Calculated properties

crystal & symmetry & case & method & remark & total (electronic + ionic) dielectric constant \\
\hline
CsRbPtH2 & R3m, No. 160 & - & LDA & - & 6.0 \\
BeAl2Te3Se & P1, No. 1 & +1.5% uniaxial strain along [100] & r²SCAN & - & 9.0 \\
RbNaAuSb & Ama2, No. 40 & - & r²SCAN & doubtful & 15.4 \\
Al5P2As3 & I-4m2 & at 6 GPa & GGA-PBEsol & - & 10.7 \\
K3TaSeTe3 & R3m, No. 160 & - & r²SCAN & - & 8.6 \\
ZnGa2S2Te2 & P1 & - & r²SCAN & - & 10.5 \\
FrCsAt2 & P4/mmm, No. 123 & - & GGA-PBEsol & - & 8.2 \\
ordered Hg0.25Mg0.75Te & P-43m, No. 215 & - & r²SCAN & - & 10.1 \\